Task: estimate the r2SCAN+D3(BJ)-ATM result for Pd<sub>2</sub>TeSe<sub>6</sub> (P-31m) (remark: doubtful: it includes the strain energy of another functional's geometry).
Answer: ΔE<sub>f</sub> -0.18 eV per atom

Q: What does PBEsol give for the (001) surface plane of NiCu intermetallic (I4<sub>1</sub>/amd) (film thickness 15.7 Å)?
A: The E<sub>vac</sub> − E<sub>F</sub> is 5.01 eV.

Q: What does TM give for GaAlNP (P-4m2)?
A: The N(E) within ~0.4 eV of E<sub>F</sub> is 0.105 states/eV per atom.

Q: What does LDA give for Ta substituting for Mo in MgMo2Si2 (P4/mbm) (1 in 12) (remark: doubtful: it includes the strain energy of another functional's geometry)?
A: The energy of substitution is 0.00 eV.

Task: estimate the SCAN+rVV10 result for the (110) surface of Hf3ZrPd2 (P4mm) (4.6 Å film).
Answer: E<sub>vac</sub> − E<sub>F</sub> 4.12 eV

Q: What does HSE06 give for the (101) surface plane of indium monotelluride (I4/mcm) (film thickness 5.4 Å)?
A: The ionization potential is 4.93 eV.

Task: estimate the r2SCAN+SOC result for a Sb dopant on a Sn site in Ti<sub>5</sub>Ga<sub>2</sub>Sn intermetallic (Fmmm) (1-in-4 replacement).
Answer: energy of substitution -0.70 eV

Task: estimate the GFN1-xTB (tight binding) result for tungsten sulfide (W<sub>2</sub>S<sub>3</sub>) (P2<sub>1</sub>/m).
Answer: N(E) within ~0.4 eV of E<sub>F</sub> 0.314 states/eV per atom

Task: estimate the r2SCAN result for molybdenum nitride (Mo<sub>4</sub>N<sub>3</sub>) (Imm2).
Answer: length of lattice vector a 2.854 Å, b lattice parameter 7.100 Å and cell length c 7.494 Å

Task: estimate the LDA result for nickel palladium platinum germanide (NiPdPt<sub>6</sub>Ge<sub>4</sub>) (Pm) (remark: doubtful: it includes the strain energy of another functional's geometry).
Answer: ΔE<sub>f</sub> -0.36 eV per atom

Q: What does PBEsol give for the (10-10) surface plane of lanthanum scandium nickel phosphide (LaScNiP<sub>2</sub>) (P6<sub>3</sub>mc) (film thickness 6.9 Å)?
A: The E<sub>vac</sub> − E<sub>F</sub> is 3.35 eV.

Q: What does PBEsol give for VWIrRh<sub>5</sub> intermetallic (Amm2)?
A: The speed of sound (longitudinal, polycrystalline) is 6.122 km/s, the S-wave velocity of the polycrystalline material is 3.407 km/s and the Debye temperature derived from elastic moduli is 472.9 K.

Q: What does HSE06 give for tetragonal Al₂Co₂Cu₂HfTi (P4̄m2)?
A: The N(E) within ~0.4 eV of E<sub>F</sub> is 0.561 states/eV per atom.

Task: estimate the PBEsol+DMFT result for Fe2IrCo2NiGa2 (P-4m2).
Answer: max. long-lived d moment (PM state) 2.480 μB and largest instantaneous d-electron local moment 2.713 μB

Task: estimate the rMS-RPBEl result for Sr<sub>6</sub>In<sub>2</sub>NF (Fm-3m) (remark: doubtful).
Answer: N(E) within ~0.4 eV of E<sub>F</sub> 0.625 states/eV per atom

Task: estimate the r2SCAN result for Co substituting for Ni in Cu2NiAsS4 (I-42m) (1 in 4) (remark: doubtful).
Answer: energy of substitution -0.35 eV

Task: estimate the r2SCAN result for a Ge dopant on a Ga site in scandium gallium nitride (Sc<sub>3</sub>GaN<sub>4</sub>) (C2/m) (1-in-4 replacement).
Answer: length of lattice vector a 10.35 Å, b lattice parameter 3.123 Å, cell length c 5.452 Å, average distance from the dopant site to its 6 nearest neighbors 2.124 Å and ΔV<sub>atom</sub>/V<sub>atom</sub> -0.455 %

Task: estimate the r2SCAN result for a Be dopant on a Fe site in rhombohedral bismuth ferrite (R3c) (1-in-8 replacement).
Answer: length of lattice vector a 5.523 Å, cell length c 14.11 Å, average distance from the dopant site to its 6 nearest neighbors 2.221 Å and ΔV<sub>atom</sub>/V<sub>atom</sub> -0.235 %

Q: What does PBEsol give for TaNi<sub>5</sub> intermetallic (P-1)?
A: The volume per atom is 11.4 Å³ per atom.

Task: estimate the PBEsol result for a neutral Y vacancy (16-fold site) in YRh2Pt (C2/m) (36-atom cell).
Answer: N(E) within ~0.4 eV of E<sub>F</sub> 0.824 states/eV per atom

Task: estimate the r2SCAN result for a Lu dopant on a La site (site 1 of 2) in lanthanum tantalum niobium oxide (La<sub>2</sub>TaNbO<sub>8</sub>) (P2) (1-in-4 replacement).
Answer: energy of substitution 0.41 eV

Q: What does rev-vdW-DF2 give for TiIr4Al5 (P4/mmm) (remark: doubtful: it includes the strain energy of another functional's geometry)?
A: The ΔE<sub>f</sub> is -0.78 eV per atom.

Task: estimate the PBEsol result for cesium iron gallium fluoride (CsFeGaF<sub>6</sub>) (P312).
Answer: compression modulus 35 GPa

Q: What does LDA give for a neutral N vacancy in AlB3N4 (P-43m) (64-atom cell)?
A: The net spin magnetization integrated over the cell is 1 μB and the largest single-site spin moment (m<sub>max</sub>) is 0.191 μB.